DFT results

tetragonal Hf2TaAu (space group P4/mmm, tetragonal) was studied in r²SCAN, where its ε″ (interband, 3 eV) equals 12 and its ε″ (interband, 5 eV) equals 10.
tetragonal Sc2RuGaC (space group P4/mmm, tetragonal) was studied in r²SCAN, where its ε″ (interband, 3 eV) equals 16 and its ε″ (interband, 5 eV) equals 8.9.
Within r²SCAN, tetragonal Ca2YMgO (space group P4/mmm, tetragonal) is found to have an ε″ (interband, 0.5 eV) of 18, an ε″ (interband, 0.75 eV) of 16, an ε″ (interband, 1 eV) of 15, an ε″ (interband, 1.25 eV) of 15, an ε″ (interband, 1.5 eV) of 17 and an ε″ (interband, 2 eV) of 13.
Within r2SCAN+rVV10, cubic CaLa3Se4 (space group Pm-3m, cubic) is found to have an ε″ (interband, 3 eV) of 1.0 and an ε″ (interband, 5 eV) of 8.1.
Within r²SCAN, monoclinic Ba2Ag2In3 (space group C2/m, monoclinic) is found to have an ε″ (interband, 0.5 eV) of 49, an ε″ (interband, 0.75 eV) of 33, an ε″ (interband, 1 eV) of 35, an ε″ (interband, 1.25 eV) of 30, an ε″ (interband, 1.5 eV) of 24 and an ε″ (interband, 2 eV) of 14.
BaAg2GeAs (space group I4mm) was studied in r²SCAN, where its ε″ (interband, 3 eV) equals 9.2 and its ε″ (interband, 5 eV) equals 8.2.
Within r²SCAN, BaPdZn11 (space group C2/m) is found to have an ε″ (interband, 3 eV) of 11 and an ε″ (interband, 5 eV) of 4.1.
Within r²SCAN, orthorhombic Hf2Rh3Pt3 (space group Pmmm, orthorhombic) is found to have an ε″ (interband, 0.5 eV) of 23, an ε″ (interband, 0.75 eV) of 34, an ε″ (interband, 1 eV) of 26, an ε″ (interband, 1.25 eV) of 24, an ε″ (interband, 1.5 eV) of 22 and an ε″ (interband, 2 eV) of 19.
Within r²SCAN, ZnP3 (space group Pmmn) is found to have an ε″ (interband, 3 eV) of 6.3 and an ε″ (interband, 5 eV) of 18.
Pd5Au6Bi (space group Immm) was studied in r²SCAN, where its ε″ (interband, 0.5 eV) equals 150, its ε″ (interband, 0.75 eV) equals 71, its ε″ (interband, 1 eV) equals 48, its ε″ (interband, 1.25 eV) equals 36, its ε″ (interband, 1.5 eV) equals 27 and its ε″ (interband, 2 eV) equals 16.
tetragonal Ta2VRu (space group P4/mmm, tetragonal) was studied in r²SCAN, where its ε″ (interband, 0.5 eV) equals 82, its ε″ (interband, 0.75 eV) equals 53, its ε″ (interband, 1 eV) equals 36, its ε″ (interband, 1.25 eV) equals 32, its ε″ (interband, 1.5 eV) equals 33 and its ε″ (interband, 2 eV) equals 34.
La3N2Se (space group P-3m1) was studied in r²SCAN, where its ε″ (interband, 3 eV) equals 4.5 and its ε″ (interband, 5 eV) equals 7.4.